Computed values

Formula  Theory  Remark  Refractive index at 1550 nm
amorphous Ge40S48Se12  r²SCAN with HSE06's shift  a learned potential made the glass  2.508
a-Ge–As–Sb–Se (43 at.% Ge, 22 at.% As, 5 at.% Sb and 30 at.% Se)  r²SCAN with HSE06's shift  a learned potential made the glass  4.121
amorphous Ge30Te36Se34  r²SCAN with HSE06's shift  a learned potential made the glass  3.359
a-Ge–Te–S (16 at.% Ge, 64 at.% Te and 20 at.% S)  r²SCAN with HSE06's shift  a learned potential made the glass  4.181
a-As–Sb–Te (26 at.% As, 24 at.% Sb and 50 at.% Te)  r²SCAN with HSE06's shift  a learned potential made the glass  4.894
a-GeTeS (atomic ratio Ge:Te:S = 40:10:50)  r²SCAN with HSE06's shift  a learned potential made the glass  2.712
a-As–Te–Se–S (40 at.% As, 10 at.% Te, 45 at.% Se and 5 at.% S)  r²SCAN with HSE06's shift  a learned potential made the glass  3.021
a-Ge–Te–S (50 at.% Ge, 45 at.% Te and 5 at.% S)  r²SCAN with HSE06's shift  a learned potential made the glass  4.688